DFT results

Formula & Space group & System & Theory & Electronic DOS in a window of about ±0.4 eV centered on the Fermi energy [states/eV per atom] \\
\hline
V$_{6}$MoAl & Pm-3, cubic & neutral Mo-on-vanadium antisite ($\mathrm{Mo_{V}}$), 32-atom supercell & r²SCAN+SOC & 0.965 \\